First-principles data

compound  symmetry  system  theory  remark  lowest plasmon energy for the electric field along the most conductive direction or averaged over directions [eV]
S1 Sc5 Se4  R-3m, No. 166  -  r²SCAN, for the best-conducting or the mean polarisation  above a zero of ε1 at 2.54 eV that is too damped to count  18.64
Al1 Hf3 N1  Cmcm, No. 63  -  r²SCAN+rVV10, for the best-conducting or the mean polarisation  above a zero of ε1 at 1.67 eV that is too damped to count  16.49
Cd1 Li1 Sr3  Cmcm, No. 63  -  r²SCAN+rVV10, for the best-conducting or the mean polarisation  -  6.25
Mn6Si2B  P-62m  -  r²SCAN, for the best-conducting or the mean polarisation  above a zero of ε1 at 0.96 eV that is too damped to count  20.19
Co7 Fe9  Pm-3m, No. 221  -  r²SCAN, for the best-conducting or the mean polarisation  above a zero of ε1 at 2.15 eV that is too damped to count  8.92
Pt1 Sn1 Sr1  Pnma, No. 62  wavelength: 827, thickness: 10  r²SCAN, for the best-conducting or the mean polarisation  above a zero of ε1 at 2.42 eV that is too damped to count  12.03
Sc5GeTe5  C2/m  -  r²SCAN, for the best-conducting or the mean polarisation  -  0.75
Al1 Fe1 Nb6  Pm-3, No. 200  -  r²SCAN, for the best-conducting or the mean polarisation  -  19.74
Sb1 Sn5 Te4  I4/mmm, No. 139  -  r²SCAN, for the best-conducting or the mean polarisation  above a zero of ε1 at 0.39 eV that is too damped to count  14.82
Bi1 Ni2 Te1  P-6m2, No. 187  -  r²SCAN+rVV10, for the best-conducting or the mean polarisation  above a zero of ε1 at 7.30 eV that is too damped to count  17.02
In2Bi  P63/mmc  -  r²SCAN+rVV10, for the best-conducting or the mean polarisation  -  11.79
La4 O2 Si1  R-3m, No. 166  -  r²SCAN+rVV10, for the best-conducting or the mean polarisation  above a zero of ε1 at 0.67 eV that is too damped to count  12.18
B2 Mo1 Ni1  Pnma, No. 62  -  r²SCAN, for the best-conducting or the mean polarisation  above a zero of ε1 at 0.54 eV that is too damped to count  23.90
Be2 Hf1  P6/mmm, No. 191  wavelength: 555, thickness: 200  PBEsol, for the best-conducting or the mean polarisation  above a zero of ε1 at 1.14 eV that is too damped to count  17.52
Al1 Li1 Sr3  Cmcm, No. 63  -  r²SCAN+rVV10, for the best-conducting or the mean polarisation  -  9.27
Hf5 Sn4  P63/mcm, No. 193  -  r²SCAN+rVV10, for the best-conducting or the mean polarisation  above a zero of ε1 at 1.38 eV that is too damped to count  16.62